According to r2SCAN, a neutral Hf vacancy (site 1 of 5) in Hf12ZrAl3 (P4/mmm) (32-atom cell) has an electronic density of states near the Fermi level (within about 0.4 eV) of 0.952 states/eV per atom. According to PBEsol, a (100) slab of intermetallic IrIn₃ (Pnma, orthorhombic) (film 3.7 angstroms in thickness) has an electronic density of states near the Fermi level (within about 0.4 eV) of 0.492 states/eV per atom. At the BEEF-vdW level, intermetallic MgZrGa₆ (P4/mmm, tetragonal) shows an electronic density of states near the Fermi level (within about 0.4 eV) of 0.373 states/eV per atom. According to PBEsol, the zinc aluminum telluride Zn₂AlTe₄ (P-42m, tetragonal) has an electronic density of states near the Fermi level (within about 0.4 eV) of 0.520 states/eV per atom.